formula & space group & system & theory & result & experiment \\
\hline
PdNiF$_6$ & R-3 & parallel spins & PBEsol & a-axis lattice constant 4.888 Å; lattice parameter c 13.44 Å; volumetric mass density 5.000 g/cc; mean nearest-neighbor separation 1.933 Å & PdNiF6 (LiSbF6 type, R-3): a = 4.93, c = 13.7 Å \\
Mg$_2$CoSn & P6$_3$/mmc & (0001) in-plane biaxial strain of +0.5% & r2SCAN & a-axis lattice constant 4.412 Å; lattice parameter c 8.610 Å; volumetric mass density 5.177 g/cc; mean nearest-neighbor separation 2.678 Å; minimum distance from Mg to its nearest neighbors 2.809 Å; maximum distance from Mg to its first-shell neighbors 2.993 Å & - \\
In2LaNaI6 & R3, No. 146 & - & PBEsol & a-axis lattice constant 8.391 Å; lattice parameter c 21.18 Å; volumetric mass density 4.447 g/cc; mean nearest-neighbor separation 3.190 Å & - \\
PdCo2PtGe2 & Amm2 & at 3 GPa & PBEsol & a-axis lattice constant 5.150 Å; cell length b 4.409 Å; lattice parameter c 6.969 Å; volumetric mass density 11.85 g/cc; mean nearest-neighbor separation 2.418 Å; minimum distance from Ge to its nearest neighbors 2.392 Å & - \\